{"formula": "SiH2I adsorbed on silicon-terminated CoSi2(111) with a precoverage of 3.4 ethylcyclopentadienyl per nm²", "case": "1.49 nm² of surface per periodic cell", "xc": "rev-vdW-DF2", "remark": "this method missed its lab check on clean surfaces; the layer rearranges into a higher form than its reference, and a lower one may exist; the layer has a lower arrangement that the search missed; the clean surface's cell may differ in width", "change in adsorbate binding energy from the clean surface (positive = weakened, negative = strengthened) [eV]": 0.43}
{"formula": "Sr-substituted polar orthorhombic HfO2 with Sr on 6.25% of cation sites and 3.12% of the O sites vacant to compensate it", "case": "epitaxially strained to the (001) plane of the polar phase at -2% biaxial strain, in its own lowest-energy orientation, single Hf30Sr2O62 SQS", "xc": "DFT-r2SCAN", "remark": "not checked against measurements", "relative energy (polar Pca2_1 film = 0) [meV per formula unit]": -23.2}
{"formula": "CoAl", "sg": "Pm-3m", "case": "unsupported nanowire of diameter 1.74 nm with its axis along [110], made, 84-atom Al42Co42 repeat unit, axial transport at 300 K", "xc": "RPBE on rescaled PBEsol geometries", "remark": "not checked against measurements", "ballistic conductance at E − EF = -0.2 eV [G₀]": 10.8, "ballistic conductance at E − EF = -0.1 eV [G₀]": 11.2, "ballistic conductance at E − EF = +0.1 eV [G₀]": 9.24, "ballistic conductance at E − EF = +0.2 eV [G₀]": 10.9}
{"formula": "ScAl7N8", "sg": "Cm", "case": "interstitial Pd, an ordered alloy", "xc": "DFT-HSE06", "remark": "a lower state may be missing; less sure for a partly filled d or f shell; the host's gap may be too narrow; this method missed its lab check", "double donor level (+2/+1) above Ev [eV]": 1.14, "double donor level (+2/+1) below Ec [eV]": 4.21}
{"formula": "Co(CH2CHCH2)(CO)3* → Co(CO)3* + CH2CHCH2* on N(CH3)2-precovered (2.6 nm⁻²) Co/Si-terminated CoSi(100)", "case": "1.56 nm² of surface per periodic cell", "xc": "harmonic transition-state theory on rev-vdW-DF2", "remark": "this method missed its lab check on clean surfaces' barriers; the path may rise further; only an estimate, as no saddle converged; may be too fast, as any rise to the separated fragments isn't counted; further bonds break past the saddle", "log10 of the reactive sticking probability at 300 °C, assuming no blocking by the layer": 0.0}
{"formula": "clean Si(001)-2×1, with its top layer of Ge", "case": "neutral Bi atom on Si's site, 2.36 nm² cell", "xc": "r2SCAN+rVV10", "remark": "this method missed its lab check; may include the trapping of the dopant's carrier; the reference's carrier lies at the surface, so it depends on that one's depth", "second-layer (first subsurface layer) segregation energy, referenced to the ninth layer, negative if favourable [eV]": -0.93, "third-layer segregation energy between the dimer rows, referenced to the ninth layer, negative if favourable [eV]": -0.46, "energy change on moving the atom from the ninth to the third layer, beneath a dimer row [eV]": -0.24, "E_seg, 9th → 4th layer, between dimer rows (negative if favorable) [eV]": -0.41, "fourth-layer segregation energy under a dimer row, referenced to the ninth layer, negative if favourable [eV]": -0.25, "energy change on moving the atom from the ninth to the sixth layer [eV]": -0.14}
{"formula": "the reaction Al(CH3)3* → Al(CH3)2* + CH3* on Ru(0001) precovered with 9.8 O per nm²", "case": "1.02 nm² cell", "xc": "rev-vdW-DF2", "remark": "this method missed its lab check on clean surfaces' barriers; any barrier to entering the layer is left out; no saddle, as the path falls straight to the products; the top lies below the separated reactants or products", "apparent barrier along the proposed path, referenced to the gas-phase reactant [eV]": -1.51}
{"formula": "diamond (C)", "case": "pair made of a substitutional oxygen dopant and a substitutional magnesium dopant, charge +2, spin 1, about C3v symmetry, nucleus: C with 3 C at 1.48 to 1.49 Å and 1 Mg at 1.87 Å, with the most spin, mean of 3 alike", "xc": "r2SCAN on HSE06 geometries", "local spin population from Voronoi analysis [electrons]": 0.377}
{"formula": "the aqueous oxidation of the Ge-Si bond of GeH2(SiH3)-SiH3 (a cluster model of SiGe) by HO2⁻", "case": "4 further explicit waters, etchant at 1 mol/L, an alternative to the lowest path found, multistep oxidation", "xc": "ωB97M-V/SMD//B3LYP-D4", "remark": "this method missed its lab check; ωB97M-V's barriers for Ge and SiGe are far above those from measured etch rates", "effective activation Gibbs energy at 25 °C (maximum rise above the lowest preceding minimum, reactants included) [kJ/mol]": 50.3}
{"formula": "reaction Al(C2H5)3* → Al(C2H5)2* + C2H5* on Al/Cu-terminated θ-CuAl2(101)", "xc": "rev-vdW-DF2", "remark": "this method puts whole depositions too far uphill", "ΔE of reaction with adsorbates at infinite separation [eV]": -0.30}
{"formula": "amorphous In-Zn-O with In:Zn = 1:3", "case": "O atom (neighbours Zn at 1.90 Å (which has 4 O), Zn at 1.95 Å (4 O), Zn at 2.01 Å (4 O), In at 2.16 Å (5 O)), defect-free, melt-quenched sample 7", "xc": "HSE06 ΔSCF on r2SCAN geometries", "remark": "not checked against measurements; a learned potential made the glass", "O 1s BE shift vs. mean O BE of the defect-free film [eV]": 0.24}
{"formula": "Zn diffusion along the coincidence interface of Cu(111) with bcc Ta(110)", "case": "domain matching at 14:10 surface unit cells, 10.2° twist, Ta carrying strains of 3.1% and -2.7%", "xc": "RPBE", "remark": "the same calculation in r2SCAN missed its lab check; an idealized interface", "diffusion activation energy along [-101], including any defect formation [eV]": 1.49, "diffusion activation energy along [1-21], including any defect formation [eV]": 1.49, "minimum activation energy over directions, referenced to bulk diffusion [eV]": -0.15, "activation energy in the easiest direction minus the bulk value, plus the segregation energy [eV]": -0.20}